First-principles data

Compound, System, Functional, Remark, Desorption energy (E_des) of the etch product [eV]
fluorinated α-Al2O3(0001) with 15.3 F/nm², "reaction Al(acac)2* + F* → Al vacancy + AlF(acac)2(g) at a top Al atom (originally bonded to 3 O and 3 F), 1.37 nm^2 surface supercell", r2SCAN+rVV10, not checked against measurements; a state may be metastable, 2.06
amorphous AlF3, "reaction Al(Me2amd)* + 2 F* → Al vacancy + AlF2(Me2amd)(g) (Me2amd = N,N'-dimethylacetamidinate) at a top Al atom (originally bonded to 5 F), 1.39 nm² cell", ωB97M-V//r2SCAN+rVV10, not checked against measurements; one site of one small amorphous model, 3.84
"Cl-covered monoclinic HfO2(-111), 9.2 Cl atoms/nm²", "reaction Hf(CH3)* + 3 Cl* → Hf vacancy + HfCl3(CH3)(g) at a top Hf atom (originally bonded to 4 O and 3 Cl), 1.31 nm^2 surface supercell", rev-vdW-DF2//r2SCAN+rVV10, not checked against measurements; includes the strain of a crowded layer; may include a rearrangement of the surface, 1.31